## monoclinic PtAgAu3 [C2/c]
r2SCAN results
maximum ρλ over the transport axes: 15.0 ×10⁻¹⁶ Ω m²